CaLaMg2 [P4/mmm]; DFT-r2SCAN; ε_1 at 633 nm -7.9; Im(ε) at 633 nm 15
NaGaS2 [I-42d]; r2SCAN + SOC; r2SCAN band gap with spin-orbit coupling 3.27 eV